First-principles data

At the PBEsol on rescaled r2SCAN geometries level, cleavage along a (111) plane doped with Al at Ir sites in Ir (Fm-3m, no. 225) (3.91 Al per nm² or 1 per 4 primitive cells of the plane, neutral cell, cut between atomic planes 2.22 Å apart) (remark: the same calculation in r2SCAN missed its lab check) shows a change in the relaxed work of separation per Al atom (its segregation energy from the crystal to the new surface, negative if it embrittles) of -0.13 eV and a relative change in the relaxed work of separation (from the pure crystal's) of -1.6 %.